Computed values

Compound  Symmetry  System  Functional  Remark  Result
native oxide of molybdenum, modeled as amorphous MoO3 with 4.1 OH per nm²  -  bis(2,4-dimethylpentadienyl)ruthenium adsorbed, 1.46 nm² cell  transition-state theory on rev-vdW-DF2//r2SCAN+rVV10  not checked against measurements; a structure isn't fully relaxed; includes a surface proton's move; its electronic state is in doubt; one patch of a glass that a learned potential made; with estimated vibrations  Arrhenius desorption activation energy of the intact molecule at 250 °C 1.23 eV; log10 k_des (k_des in s⁻¹) for desorption of the intact molecule at 150 °C 7.1; log10 k_des (k_des in s⁻¹) for desorption of the intact molecule at 250 °C 9.9; log10 k_des (k_des in s⁻¹) for desorption of the intact molecule at 350 °C 11.8; log10 k_des (k_des in s⁻¹) for desorption of the intact molecule at 450 °C 13.1
the gas-phase dissociative ionization e⁻ + Zr(vinyl)4 → Zr(vinyl)3⁺ (rearranged) + C2H3 + 2 e⁻  -  -  PBE0-D3(BJ)//ωB97X-D3(BJ)  not checked against measurements  thermochemical threshold Eth(0 K) 8.52 eV
gas-phase dissociative electron attachment e⁻ + MoO2(acac)2 → MoO(acac)2⁻ + O  -  acac: acetylacetonato  r2SCAN-D4//ωB97X-D3(BJ)  not checked against measurements; a ground state's spin is unsure  thermochemical threshold Eth(0 K) 4.72 eV
tetragonal lead titanate  -  W at an interstitial site (W(i))  DD-RSH-CAM  a lower state may be missing; an unsure finite-size correction; the guest may have taken a host atom's site; this method missed its lab check on levels  FWHM at room temperature of the luminescence from electron capture by a centre of charge +6 0.59 eV
Au (gold)  -  -  r2SCAN + Boltzmann transport  -  electron-phonon resistivity ρe-ph at T = 295 K 2.81 μΩ-cm; electron-phonon resistivity ρe-ph at T = 373 K 3.57 μΩ-cm; electron-phonon resistivity ρe-ph at T = 673 K 6.48 μΩ-cm
3C-silicon carbide  -  Si-site W (W(Si))  HSE06 hybrid DFT  -  ZPL position for hole capture by a center of charge +1 1.12 eV; E_rel (h⁺ capture at q = +1) 0.33 eV; mean phonon energy ħω for hole capture at q = +1 95 meV; HR factor S, lower limit (h⁺ capture, charge state +1) 3.5; classical barrier height Eb for nonradiative h⁺ capture at q = +1 0.47 eV; luminescence peak if a centre of charge +1 captures a hole radiatively 0.79 eV
sublimation 1/4 Cu4(C3H9O3P)4(O2CCF3)4(s) → CuC5F3H9O5P(g) (C3H9O3P has SMILES COP(OC)OC)  -  molecular crystal, space group P-1, 2 formula units per primitive cell, an ordered model of a disordered crystal  rev-vdW-DF2  this method missed its lab check on differences between like compounds  zero-point energy change on sublimation -3.6 kJ/mol
CH2C(CH)CH2 adsorbed on Al/Ir-terminated IrAl(110)  -  -  rev-vdW-DF2  this method missed its lab check  energy of formation from CH4(g) and H2(g) 4.10 eV
reaction Mo(C6H6)2* → Mo(cyclo[CCHCHCHCHCH])(C6H6)* + H* on Mo(111)  -  -  rev-vdW-DF2  this method missed its lab check  Ea from the adsorbed reactant 0.54 eV; transition-state energy relative to the gas-phase reactant -0.90 eV
low-density amorphous InGaZnO4 (4.75 g/cm³)  -  O atom (neighbours Zn at 2.05 Å (which has 5 O), In at 2.18 Å (5 O), In at 2.21 Å (6 O), In at 2.31 Å (6 O)), defect-free, quenched sample 1, rearranged to a lower form, 1 eV broadening, energy scale calibrated to ZnO's measured peak  LAK with a full core hole on r2SCAN geometries  such values missed their lab check; a learned potential made the glass  photon energy at which the O K-edge absorption cross section first reaches 0.25 Mb 531.31 eV; absorption-weighted mean photon energy ⟨E⟩ at the O K edge from 528 to 548 eV 538.13 eV; photon energy of the 1st of 2 absorption maxima at the oxygen K edge 533.3 eV; energy position of oxygen K-edge XANES peak 2 of 2 538.9 eV
ordered Hf0.5Zr0.5O2  Pc  Zr-site La (La(Zr)), polar orthorhombic phase, Hf and Zr in alternate (001) planes, charge +2, spin 3/2, about C1 symmetry, nucleus: O with 2 Hf at 2.09 to 2.32 Å, 1 Zr at 2.26 Å and 1 O at 2.29 Å, 2.81 Å from the atom with the most spin  r2SCAN on HSE06 geometries  a lower, rearranged state exists; the ground state is unsure; the defect's images may have set the spin's place  ¹⁷O NQCC -8.37 MHz; spin-up minus spin-down electron count in the atom's Voronoi cell 0.525 electrons
CaAu2Ge2  I4/mmm  r2SCAN structure  PBEsol + Boltzmann transport with a constant mean free path  the same calculation in r2SCAN missed its lab check  ordinary low-field Hall coefficient RH for B ∥ a at 295 K (negative for electrons) 1.78 ×10⁻¹⁰ m³/C; low-field ordinary Hall coefficient RH at 295 K for B ∥ c -0.760 ×10⁻¹⁰ m³/C; ordinary Hall effect (OHE) coefficient averaged over orientations at 295 K (weak field, negative for electrons) 0.934 ×10⁻¹⁰ m³/C